Simulation summary

[PBEsol] Hg₃Zn₃Se₂Te₄ (space group Pmm2), neutral vacant Se site (next to 4 Zn), 24-site supercell, all Δμ = 0 relative to the elemental phases: formation energy E_f = 3.16 eV
[PBEsol] Ti4GaC2Se (space group P-6m2), V substituting for Ti (site 2 of 2), 1 in 16: DOS near EF (about ±0.4 eV) = 0.340 states/eV per atom
[r2SCAN] In5As3Sb2 (space group C2/m), (100) surface, 9.3 Å film (remark: doubtful: it includes the strain energy of another functional's geometry): surface formation energy = 0.48 J m⁻²
[PET-OMat-S+D3(BJ) (machine-learned potential)] BiSbSSe2 (space group Cm): bulk modulus B = 35 GPa
[PBEsol] Ag₄GeSb₃Te₈ (space group R3̄m), P incorporated on the Te sublattice (next to 3 Ag and 3 Sb), sublattice concentration 1/16: DOS near EF (about ±0.4 eV) = 0.333 states/eV per atom
[PBEsol] Ti₂CoCu (space group P4mm), (110) face, 6.4 Å slab: surface formation energy = 1.98 J m⁻²
[r2SCAN] Ca₃Cu₈Ga₃ (space group P1̄), neutral Cu-on-Ca antisite defect (15-fold site), 28-atom supercell: DOS near EF (about ±0.4 eV) = 0.364 states/eV per atom
[r2SCAN] CaV₂O₅ (space group Pmmn), In incorporated on the Ca sublattice, sublattice concentration 1/4 (remark: doubtful): total magnetic moment per cell = 0.006 Bohr magnetons, largest local magnetic moment (spin contribution) = 0.975 Bohr magnetons
[MACE-MPA-0 (machine-learned potential)] Mg₂Cd₃SeTe₄ (space group R3m), (112̄0) face, 4.5 Å slab: surface formation energy = 0.20 J m⁻²
[PBEsol] KInTe2 (space group I4/mcm), (100) surface, 4.3 Å film: surface formation energy = 0.20 J m⁻²
[rev-vdW-DF2] SrY2Sn9 (space group P4/mmm): DOS near EF (about ±0.4 eV) = 0.490 states/eV per atom
[PBEsol+DMFT] Sr₂MoAlO₆ (space group Fm3̄m), Ta incorporated on the Mo sublattice, sublattice concentration 1/4: maximum PM-phase persistent d-shell moment = 0.757 Bohr magnetons, maximum instantaneous local moment of a d shell = 1.664 Bohr magnetons